First-principles data

| compound | theory | remark | reaction energy (each species adsorbed separately) [eV] |
|---|---|---|---|
| SiH₂C(CH₃)(NCH₃)₂* → SiHC(CH₃)(NCH₃)₂* + H* on the Ni/Si-terminated NiSi(010) surface (lattice parameters b < a < c) | RPBE//rev-vdW-DF2 | not checked against measurements | -0.13 |